Formula  Method  Remark  Binding energy of the free neutral atom to the sheet (positive if bound) [eV]
adatom of Mo on free-standing monolayer MoS2 (2H) under 2% biaxial compression  r²SCAN+rVV10  the same atoms are lower as another defect; not checked against measurements  1.08
Fe adatom on a freestanding 2H-WSe2 monolayer  HSE06  not checked against measurements  0.34